DFT results

## alpha-Al2O3 [R-3c], C on O's site next to Zn on Al's site, charge 0, spin 1/2, about C1 symmetry, nucleus: Al with 5 O at 1.80 to 2.03 Å and 1 C at 2.00 Å, 2.0 Å from the atom with the most spin
PBEsol on HSE06 geometries results
remark: this charge is never the stable one; the isotropic part lacks core polarization
a_iso(²⁷Al): 20.4 MHz
b(²⁷Al) = (A_∥ − A_iso)/2: 5.17 MHz

## wurtzite AlN [P63mc], C on N's site next to S on N's site, charge +1, spin 1/2, about Cs symmetry, nucleus: Al with 3 N at 1.88 to 1.90 Å and 1 C at 1.94 Å, 1.94 Å from the atom with the most spin, mean of 2 alike
PBEsol on HSE06 geometries results
remark: the isotropic part lacks core polarization
a_iso(²⁷Al): -22.2 MHz
b(²⁷Al) = (A_∥ − A_iso)/2: 0.38 MHz